Task: estimate the DFT (r2SCAN) result for K5Hf12N18 (P2/m).
Answer: ρ_calc 8.58 g/cm³, formation energy with respect to competing phases 35 meV/atom, cohesive energy (E_coh) 6.36 eV atom⁻¹ and density of states at the Fermi level 0.32 per eV per atom

Q: What does DFT (r2SCAN) give for stannite Cu2HgGeS4 (I-42m)?
A: The magnetic moment is 0.00 Bohr magnetons per atom.